First-principles data

formula & space group & case & theory & remark & result \\
\hline
Au2TlKTe2 & P-3m1, #164 & neutral K self-interstitial, 24-atom host supercell & AM05 & - & DOS near EF (about ±0.4 eV) 0.181 states/eV per atom \\
PdAu4In & C2/m & neutral Au vacancy (next to 7 Au, 3 In and 2 Pd), 36-atom cell & HLE17 & - & DOS near EF (about ±0.4 eV) 0.292 states/eV per atom \\
ordered Sn0.5Ge0.5S0.5Se0.5 & P2_1/m, #11 & - & HSE06@PBE & - & calculated energy gap 1.26 eV \\
Mo2RuAl5 & P4/mmm & Pd substituting for Ru, 1 in 4 & r2SCAN & - & DOS near EF (about ±0.4 eV) 0.551 states/eV per atom \\
NbZr4C4 (001) surface & I4/m, #87 & 9.3 Å thick film & HSE06 & doubtful: it includes the strain energy of another functional's geometry & γ_surf 1.71 J m-2 \\
Ir6NiGa5 & - & (001) film, about 13 Å thick ({110} on the underlying cubic axes) & r2SCAN & doubtful & work function φ 5.12 eV \\
Pt3RuZr2Si4 & P-4m2, #115 & - & r2SCAN+D3(BJ)-ATM & - & DOS near EF (about ±0.4 eV) 0.319 states/eV per atom \\
AuTlI6 (100) surface & C2/m, #12 & 14.7 Å thick film & r2SCAN & - & EA 5.02 eV \\
Au2MgCa (110) surface & P4/mmm, #123 & 9.7 Å thick film & HSE06 & - & calculated energy gap 0.00 eV \\
Ti3Zn2O8 & C2/m, #12 & - & evGW0@PBEsol & - & calculated maximum gap around the Fermi energy 4.795 eV; calculated ε(lowest unoccupied) − ε(highest occupied) 4.795 eV \\
Sr2GdRuO6 & P21/c & neutral Ru vacancy, 40-atom cell, from the pure elements & r2SCAN & not the ground state; doubtful: it includes the strain energy of another functional's geometry & E_form 10.20 eV \\
BeCs2O2 & C2/m, #12 & neutral interstitial H atom, supercell size: 30 atoms, reference: pure elements & LDA & doubtful: it includes the strain energy of another functional's geometry & E_form 0.83 eV \\
cubic Li2S (110) surface & - & 22.1 Å thick film & PBEsol+D3(BJ) & - & calculated energy gap 3.25 eV \\
BiHgCsF6 (11-20) surface & P312, #149 & 12.5 Å thick film & r2SCAN & - & calculated minimum vertical band gap 4.004 eV \\
MgSc3Ru2Ir2Zn4 & Cm & - & PET-OMat-S (machine-learned potential) & - & isotropic shear modulus μ (Hill approximation) 48.29 GPa; isotropic Young's modulus in the Voigt–Reuss–Hill (VRH) scheme 128.3 GPa; maximum phonon frequency at Γ (simulation cell) 310.9 cm⁻¹; mixing energy relative to Mg2RuIrZn2 and Sc2RuIrZn2 in the Amm2 structure -20.95 meV/atom; ν_VRH 0.328; longitudinal wave velocity of the polycrystalline aggregate 4.643 km/s \\
IrMg3Ca2 & P6_3/mmc, #194 & La dopant on a Ca site, 1-in-12 replacement & r2SCAN & - & DOS near EF (about ±0.4 eV) 0.573 states/eV per atom \\
AlW2 & P-3m1, #164 & - & EAM (force field) & - & isotropic shear modulus μ (Hill approximation) 73.44 GPa; isotropic Young's modulus in the Voigt–Reuss–Hill (VRH) scheme 197.0 GPa; second-order elastic constant C11 317.0 GPa; second-order elastic constant C12 155.8 GPa; second-order elastic constant C13 141.8 GPa; second-order elastic constant C33 349.5 GPa \\
ZrNH (110) surface & F-43m, #216 & 3.5 Å thick film & r2SCAN & - & γ_surf 1.21 J m-2 \\
Ti2CaO4 & Cmcm, #63 & Mg dopant on a Ca site, 1-in-6 replacement & PBEsol & - & substitution energy 1.41 eV \\
MoSi7C8 & I-4m2, #119 & B dopant on a Si site (site 1 of 2), 1-in-14 replacement & SevenNet-0 (machine-learned potential) & - & substitution energy 1.55 eV \\
In3GaAs4 & P3m1 & (11-20) surface, 10.5 Å film & HSE06 & doubtful: the run may have ended in a false, metastable or unconverged electronic or spin state & EA 3.85 eV \\
SnNi6Se2 (100) surface & I4mm, #107 & 7.3 Å thick film & HSE06 & - & work function φ 4.65 eV \\
Ti3Hf4CN6 & R3m, #160 & Mo dopant on a Hf site (site 4 of 4), 8.33% Mo substitution & r2SCAN & - & lattice parameter a 3.140 Å; unit-cell edge length c 53.18 Å; mean dopant–neighbour distance over the 6 closest atoms 2.253 Å; relative change in mean atomic volume -0.644 % \\
AgAuSr & Pnma, #62 & Ba dopant on a Sr site, 1-in-8 replacement & r2SCAN+SOC & - & DOS near EF (about ±0.4 eV) 0.327 states/eV per atom \\